Compound	Space group	System	Functional	Average volume per atom [Å^3/atom]
In7As2Sb5	R3m	+0.75% uniaxial strain along [11-20]	HSE06	33.3
In₂CoNiSb₂	R3m, No. 160	-0.5% isotropic strain within the (10-10) plane	HSE06	19.3
CdGaAsS	R3m	-	LDA	23.1
SiH3Br	Cmc21	at 4 GPa	MACE-MPA-0+D3(BJ) (machine-learned potential)	13.8